DFT results

DFT-PBE gives cubic FePb2TaS6 in Fm-3m an atomic volume of 21.8 Å3/atom.
PET-OMat-S (machine-learned potential) gives monoclinic MnZnPI in Cm ((010) in-plane biaxial strain of +2.25%, no out-of-plane cell relaxation) (remark: doubtful) a total energy per atom referenced to zero strain of 5.318 meV per atom and a mean biaxial stress (tension positive) of 1.325 GPa.
DFT-PBEsol gives trigonal SnZr2CGe2 in P3m1 a ΔE_f of 0.20 eV/atom.
LAK gives ScFeGe in P-62m (spins ferromagnetic) a net magnetic moment μ of 0.93 μ_B/atom.